Sr3AsP2 in P-62m | r2SCAN+rVV10 | calculated least direct gap 1.35 eV
K2Sn2O3 in I2_13 | r2SCAN+rVV10 | density 4.26 g/cm³ | energy above competing phases -50 meV/atom | cohesive energy 4.11 eV/atom; vs lab value: K2Sn2O3 (rhombohedral, R-3m): density 3.98 g/cm³
BaY2O4 in Pnma | r2SCAN+rVV10, averaged at 300 K | mean hole mass 3.14 mₑ
Sn5SbTe4 in I4/m | r2SCAN+rVV10 | magnetic moment 0.0 μB per atom